DFT results

When the (1 0 0) surface plane of TiGeO₄ (I4̄m2, No. 119) (7.4 Å thick film) is calculated with PBEsol, the surface energy per unit area is 0.81 J m-2.